Computed values

tetragonal MoFeGa2Ge2 (P-4m2) / AM05 / density of states within about 0.4 eV of the Fermi level 0.662 states/eV per atom / spin polarisation near the Fermi level -30.77 % / largest spin moment on one atom 1.730 μB
Ti2WMoSe4Te3S (Pm) / DFT (LDA) / density of states within about 0.4 eV of the Fermi level 0.594 states/eV per atom
tetragonal ordered Zn0.5Cd0.5O (P4/mmm) / DFT-PBE (remark: doubtful) / density of states within about 0.4 eV of the Fermi level 0.043 states/eV per atom
Sr2Sc2CAs2 (P-6m2), Ge substituting for C, 1 in 4 / DFT-r2SCAN / density of states within about 0.4 eV of the Fermi level 0.290 states/eV per atom
rhombohedral Mn2NF (R-3m), O substituting for F (O_F), 1 out of 7 / DFT-PBE (remark: not the ground state) / density of states within about 0.4 eV of the Fermi level 0.523 states/eV per atom / spin polarisation near the Fermi level -3.82 % / net spin moment of the cell 42.38 μB / largest spin moment on one atom 3.602 μB
Si3CSn2 (P3m1) / DFT-r2SCAN / density of states within about 0.4 eV of the Fermi level 0.116 states/eV per atom
orthorhombic ordered Co2Si0.5Ge0.5 (Pmc21) / DFT-PBEsol / density of states within about 0.4 eV of the Fermi level 1.023 states/eV per atom / spin polarisation near the Fermi level -9.34 % / largest spin moment on one atom 0.392 μB
orthorhombic Hf4Zr3Sn (Pmm2), neutral Zr vacancy (V_Zr) (site 3 of 3), 32-atom supercell / DFT-PBE / density of states within about 0.4 eV of the Fermi level 0.992 states/eV per atom